Simulation summary

Crystal	System	Functional	Remark	Result
[Ce(C$_{3}$H$_{2}$O$_{4}$)(H$_{2}$O)$_{8}$]⁺(aq) + C$_{3}$H$_{2}$O$_{4}$²⁻(aq) ⇌ [Ce(C$_{3}$H$_{2}$O$_{4}$)$_{2}$(H$_{2}$O)$_{4}$]⁻(aq) + 4 H$_{2}$O	ligand, in any protonation state: malonate	r²SCAN-D4/SMD//B3LYP-D4 with 12 explicit outer waters	the same calculation in ωB97M-V/SMD missed its lab check; the method's mean absolute error on like measurements is 2.9 log units; Ce's f orbital was held fixed, which can move it by several kJ/mol	log10 of the binding constant at 25 °C 4.7
[Ti(H$_{2}$O)$_{6}$]³⁺(aq) + C$_{5}$H$_{7}$O$_{2}$⁻(aq) ⇌ [Ti(C$_{5}$H$_{7}$O$_{2}$)(H$_{2}$O)$_{4}$]²⁺(aq) + 2 H$_{2}$O	ligand, in any protonation state: acetylacetonate	r²SCAN-D4/SMD//B3LYP-D4 with 12 explicit outer waters	the same calculation in ωB97M-V/SMD missed its lab check; the method's mean absolute error on like measurements is 2.9 log units	log10 of the binding constant at 25 °C 17.0
aqueous-phase conversion of [Fe(C$_{2}$H$_{8}$N$_{2}$)$_{2}$(H$_{2}$O)$_{2}$]³⁺ to [Fe(C$_{2}$H$_{8}$N$_{2}$)$_{3}$]³⁺ by uptake of neutral C$_{2}$H$_{8}$N$_{2}$ and loss of 2 H$_{2}$O	ligand, in any protonation state: ethylenediamine	LC-ωPBE-D3(BJ)/SMD//B3LYP-D4 with no outer waters	the same calculation in ωB97M-V/SMD missed its lab check; the method's mean absolute error on like measurements is 10.4 log units	log10 of the binding constant at 25 °C 22.1
formation of [Ba(C$_{6}$H$_{5}$O$_{7}$)(H$_{2}$O)$_{5}$]⁻ from [Ba(H$_{2}$O)$_{9}$]²⁺ and C$_{6}$H$_{5}$O$_{7}$³⁻ with release of 4 H$_{2}$O in aqueous solution	ligand, in any protonation state: citrate	LC-ωPBE-D3(BJ)/SMD//B3LYP-D4 with no outer waters	the same calculation in ωB97M-V/SMD missed its lab check; the method's mean absolute error on like measurements is 10.4 log units	log10 of the binding constant at 25 °C 13.3
the aqueous equilibrium [Mn(H2O)6]³⁺ + H2PO4⁻ ⇌ [Mn(H2PO4)(H2O)5]²⁺ + H2O	ligand, in any protonation state: phosphate	ωB97M-V/C-PCM//B3LYP-D4 with no outer waters	the same calculation in ωB97M-V/SMD missed its lab check	log10 of the binding constant at 25 °C 24.4
[Mn(C$_{3}$H$_{4}$N$_{2}$)(H$_{2}$O)$_{5}$]²⁺ + C$_{3}$H$_{4}$N$_{2}$ ⇌ [Mn(C$_{3}$H$_{4}$N$_{2}$)$_{2}$(H$_{2}$O)$_{4}$]²⁺ + H$_{2}$O in water	ligand, in any protonation state: imidazole	r²SCAN-D4/SMD//B3LYP-D4 with no outer waters	the same calculation in ωB97M-V/SMD missed its lab check; the method's mean absolute error on like measurements is 10.1 log units	log10 of the binding constant at 25 °C 1.9
[Zn(H$_{2}$O)$_{6}$]²⁺ + C$_{5}$H$_{10}$NO$_{2}$S⁻ = [Zn(C$_{5}$H$_{10}$NO$_{2}$S)(H$_{2}$O)$_{3}$]⁺ + 3 H$_{2}$O (aqueous)	ligand, in any protonation state: L-methioninate	ωB97M-V/C-PCM//B3LYP-D4 with no outer waters	the same calculation in ωB97M-V/SMD missed its lab check	log10 of the binding constant at 25 °C 17.3
ligand exchange reaction [Ce(H$_{2}$O)$_{8}$]³⁺ + C$_{3}$H$_{5}$O$_{3}$⁻ → [Ce(C$_{3}$H$_{5}$O$_{3}$)(H$_{2}$O)$_{7}$]²⁺ + H$_{2}$O in water	ligand, in any protonation state: L-lactate	ωB97M-V/C-PCM//B3LYP-D4 with no outer waters	the same calculation in ωB97M-V/SMD missed its lab check	log10 of the binding constant at 25 °C 14.6
the aqueous equilibrium [Al(C6H4O2)2(H2O)2]⁻ + C6H4O2²⁻ ⇌ [Al(C6H4O2)3]³⁻ + 2 H2O	ligand, in any protonation state: catecholate	ωB97M-V/SMD//B3LYP-D4 with no outer waters	this method missed its lab check; the method's mean absolute error on like measurements is 9.3 log units	log10 of the binding constant at 25 °C 21.3; standard Gibbs energy of reaction at 25 °C -121.4 kJ/mol
reaction of [Cd(C$_{2}$H$_{4}$NO$_{2}$)(H$_{2}$O)$_{4}$]⁺ with C$_{2}$H$_{4}$NO$_{2}$⁻ in water yielding dissolved [Cd(C$_{2}$H$_{4}$NO$_{2}$)$_{2}$(H$_{2}$O)$_{2}$] plus 2 H$_{2}$O	ligand, in any protonation state: glycinate	ωB97M-V/SMD//B3LYP-D4 with 12 explicit outer waters	this method missed its lab check; the method's mean absolute error on like measurements is 2.5 log units	log10 of the binding constant at 25 °C 2.4; standard Gibbs energy of reaction at 25 °C -13.7 kJ/mol
aqueous ligand exchange [Fe(H$_{2}$O)$_{6}$]³⁺ + C$_{7}$H$_{4}$O$_{3}$²⁻ → [Fe(C$_{7}$H$_{4}$O$_{3}$)(H$_{2}$O)$_{4}$]⁺ + 2 H$_{2}$O	ligand, in any protonation state: salicylate	PBE0-D3(BJ)/SMD//B3LYP-D4 with 12 explicit outer waters	the same calculation in ωB97M-V/SMD missed its lab check; the method's mean absolute error on like measurements is 3.3 log units	log10 of the binding constant at 25 °C 19.0
aqueous-phase conversion of [In(C$_{2}$H$_{8}$N$_{2}$)$_{2}$(H$_{2}$O)$_{2}$]³⁺ to [In(C$_{2}$H$_{8}$N$_{2}$)$_{3}$]³⁺ by uptake of neutral C$_{2}$H$_{8}$N$_{2}$ and loss of 2 H$_{2}$O	ligand, in any protonation state: ethylenediamine	PBE0-D3(BJ)/SMD//B3LYP-D4 with no outer waters	the same calculation in ωB97M-V/SMD missed its lab check; the method's mean absolute error on like measurements is 10.0 log units	log10 of the binding constant at 25 °C 14.1
aqueous ligand exchange [Fe(H$_{2}$O)$_{6}$]³⁺ + C$_{4}$H$_{2}$O$_{4}$²⁻ → [Fe(C$_{4}$H$_{2}$O$_{4}$)(H$_{2}$O)$_{4}$]⁺ + 2 H$_{2}$O	ligand, in any protonation state: maleate	ωB97M-V/SMD//B3LYP-D4 with 12 explicit outer waters	this method missed its lab check; the method's mean absolute error on like measurements is 2.5 log units	log10 of the binding constant at 25 °C 7.9; standard Gibbs energy of reaction at 25 °C -45.1 kJ/mol
I⁻ coordination to aqueous [Pd(H₂O)₄]²⁺ forming [PdI(H₂O)₃]⁺ and releasing H₂O	-	PBE0-D3(BJ)/SMD//B3LYP-D4 with no outer waters	the same calculation in ωB97M-V/SMD missed its lab check; the method's mean absolute error on like measurements is 10.0 log units	log10 of the binding constant at 25 °C 16.3
aqueous binding of SO$_{4}$²⁻ to [Ce(SO$_{4}$)(H$_{2}$O)$_{7}$]²⁺ yielding [Ce(SO$_{4}$)$_{2}$(H$_{2}$O)$_{5}$] + 2 H$_{2}$O	ligand, in any protonation state: sulfate	ωB97M-V/SMD//B3LYP-D4 with 12 explicit outer waters	this method missed its lab check; the method's mean absolute error on like measurements is 2.5 log units	log10 of the binding constant at 25 °C 7.0; standard Gibbs energy of reaction at 25 °C -40.2 kJ/mol
reaction of [Fe(C$_{2}$H$_{4}$NO$_{2}$)$_{2}$(H$_{2}$O)$_{2}$]⁺ with C$_{2}$H$_{4}$NO$_{2}$⁻ in water yielding dissolved [Fe(C$_{2}$H$_{4}$NO$_{2}$)$_{3}$] plus 2 H$_{2}$O	ligand, in any protonation state: glycinate	LC-ωPBE-D3(BJ)/SMD//B3LYP-D4 with no outer waters	the same calculation in ωB97M-V/SMD missed its lab check; the method's mean absolute error on like measurements is 10.4 log units	log10 of the binding constant at 25 °C 17.7
[Co(NH$_{2}$OH)$_{2}$(H$_{2}$O)$_{4}$]²⁺ + NH$_{2}$OH ⇌ [Co(NH$_{2}$OH)$_{3}$(H$_{2}$O)$_{3}$]²⁺ + H$_{2}$O in water	ligand, in any protonation state: hydroxylamine	PBE0-D3(BJ)/SMD//B3LYP-D4 with no outer waters	the same calculation in ωB97M-V/SMD missed its lab check; the method's mean absolute error on like measurements is 10.0 log units	log10 of the binding constant at 25 °C 2.4
the aqueous equilibrium [La(H3SiO4)(H2O)7]²⁺ + H3SiO4⁻ ⇌ [La(H3SiO4)2(H2O)6]⁺ + H2O	ligand, in any protonation state: silicate	ωB97M-V/SMD//B3LYP-D4 with 12 explicit outer waters	this method missed its lab check; the method's mean absolute error on like measurements is 2.5 log units	log10 of the binding constant at 25 °C 1.6; standard Gibbs energy of reaction at 25 °C -9.4 kJ/mol
aqueous binding of C$_{7}$H$_{3}$NO$_{4}$²⁻ to [Co(H$_{2}$O)$_{6}$]²⁺ yielding [Co(C$_{7}$H$_{3}$NO$_{4}$)(H$_{2}$O)$_{3}$] + 3 H$_{2}$O	ligand, in any protonation state: dipicolinate	PBE0-D3(BJ)/SMD//B3LYP-D4 with no outer waters	the same calculation in ωB97M-V/SMD missed its lab check; the method's mean absolute error on like measurements is 10.0 log units	log10 of the binding constant at 25 °C 19.7
aqueous ligand exchange [Mo(H$_{2}$O)$_{6}$]³⁺ + C$_{2}$H$_{6}$O$_{7}$P$_{2}$²⁻ → [Mo(C$_{2}$H$_{6}$O$_{7}$P$_{2}$)(H$_{2}$O)$_{4}$]⁺ + 2 H$_{2}$O	ligand, in any protonation state: 1-hydroxyethane-1,1-diphosphonate	ωB97M-V/SMD//B3LYP-D4 with 12 explicit outer waters	this method missed its lab check; the method's mean absolute error on like measurements is 2.5 log units	log10 of the binding constant at 25 °C 8.4; standard Gibbs energy of reaction at 25 °C -47.7 kJ/mol